DFT results

adsorbed MoO2Br2 on Mo(110) with preadsorbed B at 23.2 atoms/nm², cell cross-section 1.12 nm^2 | rev-vdW-DF2 (remark: a ligand has nearly left the adsorbed molecule) | net atoms-in-molecules (AIM) charge of the adsorbate: -1.10 e | change in surface work function after adsorption: 0.37 eV
Al(CH3)2Cl adsorbed on Al/Ni-terminated NiAl(110) precovered with 1.2 iPr-dad per nm², 1.64 nm² cell, iPr-dad: 1,4-diisopropyl-1,4-diazabutadiene | rev-vdW-DF2 | net atoms-in-molecules (AIM) charge of the adsorbate: -0.22 e | change in surface work function after adsorption: 0.25 eV | highest harmonic wavenumber of the adsorbate: 3014 cm-1
CH(ads) on Si-terminated t-WSi2(112) (F precoverage = 4.8 nm⁻²), cell cross-section 1.24 nm^2 | rev-vdW-DF2 | net atoms-in-molecules (AIM) charge of the adsorbate: -1.69 e | change in surface work function after adsorption: -0.09 eV | highest harmonic wavenumber of the adsorbate: 3018 cm-1
adsorbed HCOO on Ru(0001) with preadsorbed O at 5.9 atoms/nm², cell cross-section 1.02 nm^2 | rev-vdW-DF2 | net atoms-in-molecules (AIM) charge of the adsorbate: -0.53 e | change in surface work function after adsorption: -0.28 eV | highest harmonic wavenumber of the adsorbate: 2975 cm-1